According to PBEsol, the scandium aluminum indium nitride Sc$_{3}$Al$_{2}$InN$_{6}$ (C2/m) (remark: without LO-TO splitting) has a highest phonon wavenumber at q = 0 (without LO–TO splitting) of 634 cm-1. According to GFN1-xTB (tight binding), a nanosheet of PbSe (lead monoselenide) (+0.5% uniaxial strain in its plane, at right angles to a shortest lattice vector) (remark: without LO-TO splitting) has a highest phonon wavenumber at q = 0 (without LO–TO splitting) of 200 cm-1. At the PBEsol level, TiHfCN (P4/mmm) (+0.8% uniaxial strain along [001]) (remark: without LO-TO splitting) shows a highest phonon wavenumber at q = 0 (without LO–TO splitting) of 621 cm-1. At the PET-MAD-S 1.6 (machine-learned potential) level, MgZnSe2 (R-3m) (at 0.5 GPa) (remark: without LO-TO splitting) shows a highest phonon wavenumber at q = 0 (without LO–TO splitting) of 278 cm-1.